## ScAgTe2(001) (P-421m, no. 113), 4.6 Å film
HSE06 results
calculated band gap: 2.42 eV

## Ti3VC2N2 (P4/mmm), neutral V vacancy, 32-atom cell
HSE06 results
DOS within ~0.4 eV of E_F: 0.281 states/eV per atom

## Hf3SnSe8 (P2/m, no. 10)
HISS results
calculated E_g (direct): 1.154 eV

## TiGaF6 (R-3, no. 148), V_Ga^{×} center, 32-atom cell
r²SCAN results
net spin magnetisation per cell: 0.999 μB
largest local magnetic moment (spin contribution): 0.701 μB

## YPt2Ge (P63/mmc, no. 194)
PBEsol results
DOS within ~0.2 eV of E_F: 0.435 states/eV per atom
G_Hill: 56.62 GPa
isotropic Young's modulus in the Voigt–Reuss–Hill (VRH) scheme: 151.1 GPa
second-order elastic constant C11: 239.6 GPa
second-order elastic constant C12: 149.9 GPa
second-order elastic constant C13: 94.42 GPa

## Cs2TiClBr5(100) (I4mm, no. 107), 3.7 Å film
PBEsol results
calculated band gap: 1.77 eV

## Ta4Pd (P-1, no. 2)
PBEsol results
DOS within ~0.4 eV of E_F: 0.850 states/eV per atom
G_Hill: 67.63 GPa
isotropic Young's modulus in the Voigt–Reuss–Hill (VRH) scheme: 183.4 GPa
polycrystalline Poisson's ratio ν (Hill average): 0.355
polycrystalline P-wave velocity: 4.325 km s⁻¹
transverse wave speed c_T in a polycrystalline solid: 2.048 km s⁻¹

## MgRhIn2 (Cmcm, no. 63)
HSE06 results
DOS within ~0.4 eV of E_F: 0.298 states/eV per atom

## V2Cr3 (I4/mmm, no. 139), neutral vanadium-on-chromium antisite defect (14-fold site), 25-atom cell
PBEsol results
DOS within ~0.4 eV of E_F: 0.840 states/eV per atom

## Sc2Zn2Sn (P4/mbm), (100) surface, 13.6 Å film
PBEsol results
WF: 3.58 eV

## Cu2HgGeTe2S2 (Fmm2, no. 42)
TASK results
remark: doubtful: the gap is so narrow that the bands may be crossed or inverted
calculated band gap: 0.14 eV

## In2GaTe3 (I4/mmm), (100) surface, 8.6 Å film
LDA results
WF: 4.72 eV